Formula, System, Functional, Remark, Shortest Cl–Mo bond length to the surface [Å], Longest Cl–Mo bond length to the surface [Å], z − z(top heavy atom of the adsorbate-free surface) [Å]
bare Mo(110), "Cl atom (bonded to 3 Mo of the surface; one of 4 alike) of reacted Si2Cl6 (split into 2 × ClSi (on Mo) and 4 × Cl (on Mo)), coverage 0.89 per nm²", r2SCAN+rVV10, other products may be lower, 2.42, 2.62, 2.0